Formula & Space group & System & Theory & Range of the isomer shifts of ¹¹⁹Sn's sites [mm/s] & Quadrupole splitting of ¹¹⁹Sn [mm/s] \\
\hline
trigonal BaSn$_2$ & #164 & element: Sn & DFT (r2SCAN) & 0.00 & 0.73 \\